{"formula": "manganese metasilicate clinopyroxene", "case": "temp. 300 K", "xc": "r²SCAN+U", "median group speed of heat-carrying modes in the direction of poorest heat conduction [km/s]": 2.2, "median lifetime of phonons carrying heat along the worst-conducting direction [ps]": 8.5}
{"formula": "trigonal SiC (silicon carbide)", "sg": "#156", "case": "temp. 600 K", "xc": "r²SCAN", "cubic anharmonicity of the forces at classical thermal amplitudes as a percentage of the harmonic term": 14, "four-phonon percentage of the total scattering rate of heat-carrying phonons": 3, "percentage contribution of tunneling to thermal conductivity": 1}
{"formula": "monoclinic VP2 (vanadium diphosphide)", "sg": "#12", "xc": "r²SCAN + spin-orbit coupling", "remark": "The undoped crystal's own electrons and holes change the coefficient by 10 μV/K or more up to 10²¹ per cm³ at 300 K, up to 10²¹ at 600 K and up to 10²¹ at 900 K, and the second set's often at heavier doping and lower temperature too. Those values, of which some even have their sign reversed, hang on the overlap, and on giving electrons and holes the same relaxation time. r2SCAN can close a real gap. HSE06 gives these bands no gap", "300 K conductivity-to-relaxation-time ratio (undoped) [×10¹⁸ per Ω m s]": 30, "600 K conductivity-to-relaxation-time ratio (undoped) [×10¹⁸ per Ω m s]": 37, "900 K conductivity-to-relaxation-time ratio (undoped) [×10¹⁸ per Ω m s]": 46}
{"formula": "YMgScS4", "sg": "Imma", "case": "holes", "xc": "HSE06 + spin-orbit coupling", "maximum S²σ/τ at 300 K [×10¹⁰ W/(m K² s)]": 11, "maximum S²σ/τ at 600 K [×10¹⁰ W/(m K² s)]": 34, "maximum S²σ/τ at 900 K [×10¹⁰ W/(m K² s)]": 51}
{"formula": "monoclinic Ag3 As1 Ca2 O6", "sg": "#12", "case": "electrons", "xc": "HSE06 + spin-orbit coupling", "maximum S²σ/τ at 300 K [×10¹⁰ W/(m K² s)]": 3.4, "maximum S²σ/τ at 600 K [×10¹⁰ W/(m K² s)]": 9.4, "maximum S²σ/τ at 900 K [×10¹⁰ W/(m K² s)]": 17}
{"formula": "monoclinic Ir1 K3 Li1 O4", "sg": "#15", "xc": "r²SCAN and HSE06", "εs": 9.3}
{"formula": "tetragonal Cr8 Fe3 Mg1 O16", "sg": "#115", "xc": "r²SCAN+U", "root-mean-square displacement of Mg along one axis at 298 K [Å]": 0.069, "root-mean-square displacement of Fe along one axis at 298 K [Å]": 0.079, "root-mean-square displacement of Cr along one axis at 298 K [Å]": 0.058, "root-mean-square displacement of O along one axis at 298 K [Å]": 0.068}
{"formula": "rhombohedral Cu3 Nb1 S1 Te3", "sg": "#160", "xc": "r²SCAN+rVV10 and r²SCAN", "largest thickness-shear coupling k² [%]": 0.7, "largest effective transverse piezoelectric coefficient of a clamped film [C/m2]": 0.16, "maximum thin-film energy harvesting figure of merit [GPa]": 0.31}
{"formula": "tetragonal Ge2 O8 Sc1 Ta1", "sg": "#119", "xc": "r²SCAN", "Kurtz–Perry effective second-harmonic generation coefficient dKP [pm/V]": 1.37, "d_max for E(2ω) ∥ E(ω) [pm/V]": 1.87, "Miller's ratio [pm/V]": 0.036}
{"formula": "demicheleite-(Cl) (bismuth sulfide chloride)", "case": "temp. 300 K", "xc": "r²SCAN+rVV10", "frequency ω at which the normalized cumulative κL reaches 50% [cm-1]": 29, "frequency ω at which the normalized cumulative κL reaches 90% [cm-1]": 89}
{"formula": "Ca3CoScO6", "sg": "R-3c", "xc": "r²SCAN+U", "mean phonon frequency ⟨ω⟩ for Ca atoms [cm-1]": 226, "mean phonon frequency ⟨ω⟩ for Co atoms [cm-1]": 346, "mean phonon frequency ⟨ω⟩ for Sc atoms [cm-1]": 317, "mean phonon frequency ⟨ω⟩ for O atoms [cm-1]": 423}
{"formula": "orthorhombic Pr2 S5 Th1", "sg": "#62", "case": "temp. 600 K", "xc": "r²SCAN", "frequency ω at which the normalized cumulative κL reaches 50% [cm-1]": 40, "frequency ω at which the normalized cumulative κL reaches 90% [cm-1]": 100}
{"formula": "tetragonal Co1 Na5 O2 S1", "sg": "#123", "xc": "r²SCAN and HSE06", "ε∞": 3.35, "ε0 − ε∞": 6.27, "optical refractive index": 1.83, "double refraction": 0.126, "reflectance R (hν < Eg)": 0.086, "electronic polarizability [Å³ per formula unit]": 17.4}
{"formula": "L10 MnIr", "sg": "P4/mmm", "xc": "r²SCAN", "root-mean-square displacement of Mn along one axis at 0 K [Å]": 0.038, "root-mean-square displacement of Ir along one axis at 0 K [Å]": 0.027}
{"formula": "GaAl(BO3)2", "sg": "R-3", "xc": "r²SCAN", "rms thermal displacement of Ga atoms parallel to c at 298 K [Å]": 0.057, "Ga RMS displacement ⊥ c at 298 K [Å]": 0.055, "rms thermal displacement of Al atoms parallel to c at 298 K [Å]": 0.058, "Al RMS displacement ⊥ c at 298 K [Å]": 0.055, "rms thermal displacement of B atoms parallel to c at 298 K [Å]": 0.067, "B RMS displacement ⊥ c at 298 K [Å]": 0.055}
{"formula": "monoclinic K3NpO4(OH)2·2H2O", "sg": "#14", "case": "temp. 300 K", "xc": "r²SCAN", "κL,a [W m-1 K-1]": 1.0, "κph ∥ b [W m-1 K-1]": 0.96, "c-axis phonon thermal conductivity kph [W m-1 K-1]": 1.1}